Computed values

[rev-vdW-DF2] orthorhombic silver sulfate (space group Fddd): unit-cell parameter a = 5.563 Å, unit cell dimension b = 11.182 Å, cell length c = 12.478 Å [expt.: a = 5.82 Å (oF56, on the paper's own axes)]